Compound	Symmetry	Case	Method	Remark	Result
Pt5In	-	(010) film, about 12 Å thick, with Cu for the outermost Pt	HISS	-	density of states within about 0.2 eV of the Fermi level 0.334 states/eV per atom
tetragonal CaMg2Cu4 (100)	#139	6.6 Å slab	DFT-LDA	doubtful	density of states within about 0.2 eV of the Fermi level 0.493 states/eV per atom
tetragonal vanadium monoxide (001)	#129	4.5 Å slab	LDA+SOC	-	density of states within about 0.2 eV of the Fermi level 1.076 states/eV per atom; largest spin moment on one atom 0.002 μB
tetragonal SrScPd2Al (100)	#119	6.4 Å slab	DFT (PBEsol)	-	density of states within about 0.2 eV of the Fermi level 0.754 states/eV per atom
FeNi4	C2/m	(100) surface, 7.1 Å film	DFT (PBEsol)	-	density of states within about 0.2 eV of the Fermi level 1.404 states/eV per atom; spin polarisation near the Fermi level -75.85 %; largest spin moment on one atom 2.744 μB
rhombohedral Hf4C3 (10-11)	#166	5.6 Å slab	r2SCAN meta-GGA	-	density of states within about 0.2 eV of the Fermi level 0.636 states/eV per atom
Sr2Pd2Ga	-	(100) film, about 10 Å thick (on the ordered crystal's own axes), with Ca for the outermost Sr	DFT (PBEsol)	-	density of states within about 0.2 eV of the Fermi level 0.528 states/eV per atom
Rh2Pt5	C2/m	(001) surface, 18.2 Å film	DFT (PBEsol)	-	density of states within about 0.2 eV of the Fermi level 1.845 states/eV per atom
Y5Ag	P4/mmm	(110) surface, 7.5 Å film	r²SCAN+D3(BJ)+SOC	-	density of states within about 0.2 eV of the Fermi level 1.757 states/eV per atom
MnRhNiGa	F-43m	-	DFT (PBEsol)	-	density of states within about 0.2 eV of the Fermi level 0.625 states/eV per atom; mean Fermi velocity 3.815 10⁵ m/s; spin polarisation near the Fermi level -22.29 %; largest spin moment on one atom 3.476 μB
Ti2Ru5Al3	P2/m	(110) surface, 11.1 Å film	HSE06 hybrid DFT	-	density of states within about 0.2 eV of the Fermi level 0.309 states/eV per atom
tetragonal FeRh2Al3 (110)	#123	6.2 Å slab	DFT (PBEsol)	-	density of states within about 0.2 eV of the Fermi level 0.680 states/eV per atom; spin polarisation near the Fermi level -41.66 %; largest spin moment on one atom 2.104 μB
tetragonal Ca2BiAs (110)	#123	10.0 Å slab	r2SCAN meta-GGA	doubtful	density of states within about 0.2 eV of the Fermi level 0.799 states/eV per atom
TiAgIn	C2/m	(100) surface, 14.3 Å film	r2SCAN meta-GGA	-	density of states within about 0.2 eV of the Fermi level 0.588 states/eV per atom; spin polarisation near the Fermi level 10.83 %; largest spin moment on one atom 1.256 μB
Sc2Ge	P4/nmm	(101) surface, 10.6 Å film	r2SCAN meta-GGA	-	density of states within about 0.2 eV of the Fermi level 1.171 states/eV per atom
tetragonal CaAuCuGe2 (100)	#119	10.6 Å slab	DFT-LDA	-	density of states within about 0.2 eV of the Fermi level 0.453 states/eV per atom